Simulation summary

Q: What does GGA-PBEsol give for a sheet of ZrS2?
A: The E_vac − E_VBM is 6.37 eV.

Task: estimate the r²SCAN+rVV10 result for a sheet of Hf2TiSe6 (+2% uniaxial strain along a shortest lattice vector).
Answer: E_vac − E_VBM 5.76 eV

Q: What does rSCAN give for a two-dimensional structure of GeO?
A: The E_vac − E_VBM is 5.92 eV.

Q: What does PW91 give for a two-dimensional structure of HfTe2 (+3% in-plane biaxial strain)?
A: The E_vac − E_VBM is 4.86 eV.

Q: What does DFT-LDA give for a two-dimensional structure of CrI3?
A: The E_vac − E_VBM is 5.93 eV.

Task: estimate the HSE06@PBE result for a two-dimensional structure of GeSb2Te4 (remark: doubtful).
Answer: E_vac − E_VBM 4.77 eV

Task: estimate the SCAN result for a sheet of SnS (on the lattice of SnSe).
Answer: E_vac − E_VBM 5.05 eV

Q: What does GGA-PBE give for a two-dimensional structure of HfPtSe4?
A: The E_vac − E_VBM is 5.25 eV.

Q: What does GGA-PBEsol give for a two-dimensional structure of ordered MoS1.5Se0.5 (+2.4% in-plane biaxial strain) (remark: doubtful)?
A: The E_vac − E_VBM is 5.89 eV.

Task: estimate the DFT-LDA result for a two-dimensional structure of SnSe2.
Answer: E_vac − E_VBM 6.10 eV

Task: estimate the PW91 result for a two-dimensional structure of Sb2Te3.
Answer: E_vac − E_VBM 5.09 eV

Task: estimate the WC result for a two-dimensional structure of AsI3.
Answer: E_vac − E_VBM 6.13 eV

Task: estimate the GGA-PBEsol result for a two-dimensional structure of ordered W0.5Mo0.5SSe.
Answer: E_vac − E_VBM 5.50 eV

Task: estimate the GGA-PBEsol result for a two-dimensional structure of WSeTe (uniaxial strain of +0.5% parallel to the shortest primitive vector).
Answer: E_vac − E_VBM 4.86 eV

Task: estimate the HSE06@PBE result for a two-dimensional structure of ordered In0.75Ga0.25Se (uniaxially strained in-plane by +1.2%, normal to a shortest lattice vector) (remark: doubtful).
Answer: E_vac − E_VBM 6.37 eV

Task: estimate the GGA-PBEsol result for a two-dimensional structure of ordered W0.5Mo0.5STe.
Answer: E_vac − E_VBM 5.10 eV

Q: What does WC give for a sheet of AgCrP2Se6?
A: The E_vac − E_VBM is 5.41 eV.

Task: estimate the r²SCAN result for a sheet of MgCdCl4.
Answer: E_vac − E_VBM 8.25 eV

Q: What does GGA-PBE give for a sheet of WSe2?
A: The E_vac − E_VBM is 5.12 eV.

Task: estimate the HSE result for a sheet of SnPtS2Se2 (+0.8% biaxial strain in its plane).
Answer: E_vac − E_VBM 6.18 eV

Q: What does GGA-PBEsol give for a sheet of HfZrSe4?
A: The E_vac − E_VBM is 5.49 eV.

Q: What does r²SCAN give for a two-dimensional structure of MoTe4Br?
A: The E_vac − E_VBM is 5.30 eV.

Task: estimate the HSE result for a two-dimensional structure of CoCl2.
Answer: E_vac − E_VBM 7.75 eV

Task: estimate the DFT-LDA result for a sheet of MoO3 (-2% biaxial strain in its plane).
Answer: E_vac − E_VBM 8.66 eV

Task: estimate the DFT-LDA result for a two-dimensional structure of CdTeMoO6 (+1.5% in-plane biaxial strain).
Answer: E_vac − E_VBM 8.18 eV

Task: estimate the r²SCAN result for a two-dimensional structure of HgPSe2S.
Answer: E_vac − E_VBM 6.06 eV

Task: estimate the PBE+D3(BJ) result for a two-dimensional structure of ordered Cd0.5Hg0.5Br2 (uniaxially strained in-plane by +1.6%, normal to a shortest lattice vector).
Answer: E_vac − E_VBM 7.05 eV

Q: What does GGA-PBEsol give for a two-dimensional structure of ordered Sn0.5Ge0.5Sb2Te4 (remark: doubtful)?
A: The E_vac − E_VBM is 5.12 eV.

Q: What does DFT-LDA give for a two-dimensional structure of GeTaVS6 (+6% in-plane uniaxial strain perpendicular to the shortest lattice vector, other dimensions fixed)?
A: The E_vac − E_VBM is 5.88 eV.

Task: estimate the GGA-PBEsol result for a two-dimensional structure of CrCl3 (+3% in-plane biaxial strain).
Answer: E_vac − E_VBM 6.54 eV

Task: estimate the DFT-LDA result for a two-dimensional structure of Bi2SSeTe (remark: doubtful).
Answer: E_vac − E_VBM 6.36 eV

Task: estimate the RPBE result for a two-dimensional structure of CrSiTe3.
Answer: E_vac − E_VBM 4.79 eV